First-principles data

compound  space group  theory  result
B6Mg2Si  No. 191  DFT-r2SCAN  least plasma energy over polarisations 5.09 eV; ratio of the second-greatest to the greatest of the three principal plasma energies 1; share of sunlight that a flat surface absorbs 37 %; transmittance of daylight through a film 10 nm thick 35 %; plasmonic quality −ε1/ε2 at 633 nm 0.11; reflectance at 633 nm 50 %
Ti2SiTe2  R-3m  optB86b-vdW  magnetic moment 0.00 μB/atom